PET-OMat-S (machine-learned potential) run on Zr3AlC2 MAX phase in P6_3/mmc, Ti(Al) center, 1 in 6 finished: substitution energy E_sub = 1.49 eV
SCAN+rVV10 run on K2SiP2 in Ibam, Ge(Si) center, 1 in 6 (remark: doubtful: it includes the strain energy of another functional's geometry) finished: substitution energy E_sub = 0.67 eV
HSE06 run on Cu3PSe4 in Pmn21, Si substituting for P, 1 in 4 (remark: doubtful: it includes the strain energy of another functional's geometry) finished: substitution energy E_sub = -0.80 eV
PET-OMat-S (machine-learned potential) run on HfTa2MoC3 in R3m, Ti substituting for Ta (site 1 of 2), 1 in 8 finished: substitution energy E_sub = -0.58 eV
MS-B86bl run on tantalum molybdenum carbide TaMoC2 in P3, Zr(Ta) center (site 1 of 3), 1 in 9 (remark: doubtful: it includes the strain energy of another functional's geometry) finished: substitution energy E_sub = 0.53 eV
OFR2 run on CoSn2 (cobalt distannide) in I4/mcm, Ir(Co) center, 1 in 8 (remark: doubtful: it includes the strain energy of another functional's geometry) finished: substitution energy E_sub = -0.59 eV
optPBE-vdW run on CuGa3As2Te2 in P-4m2, Bi(As) center, 1 in 8 finished: substitution energy E_sub = 0.89 eV
PBEsol run on CdHg2SeTe2 in C2, In(Cd) center, 1 in 4 finished: substitution energy E_sub = 0.34 eV
HSE06 run on 15R-zinc(II) sulfide in R3m, Br(S) center (site 1 of 5), 1 in 15 (remark: doubtful: it includes the strain energy of another functional's geometry) finished: substitution energy E_sub = 2.52 eV
LDA run on rhombohedral BiAlO3, P(Al) center, 1 in 8 (remark: doubtful: it includes the strain energy of another functional's geometry) finished: substitution energy E_sub = 6.97 eV
LDA run on ordered InP0.5As0.25Sb0.25 in Cm, Si(As) center (site 2 of 2), 1 in 4 (remark: doubtful: it includes the strain energy of another functional's geometry) finished: substitution energy E_sub = 1.35 eV
LDA run on Li3SbS4 (lithium tetrathioantimonate) in I-42m, W(Sb) center, 1 in 8 (remark: doubtful: it includes the strain energy of another functional's geometry) finished: substitution energy E_sub = -0.07 eV
r²SCAN run on ZnBr2 (zinc dibromide) in I-42d, Hg(Zn) center, 1 in 10 (remark: doubtful) finished: substitution energy E_sub = 1.60 eV
MACE-MPA-0 (machine-learned potential) run on titanium niobium carbide TiNbC in R3m, P(C) center (site 2 of 2), 1 in 8 finished: substitution energy E_sub = 0.79 eV
MACE-MPA-0 (machine-learned potential) run on intermetallic La2ScIr4Ga3 in C222, Sr(La) center, 1 in 6 finished: substitution energy E_sub = 0.84 eV
MS-PBEl run on intermetallic TaNi4Cu in F-43m, Pd(Ni) center, 1 in 16 (remark: doubtful: it includes the strain energy of another functional's geometry) finished: substitution energy E_sub = 0.42 eV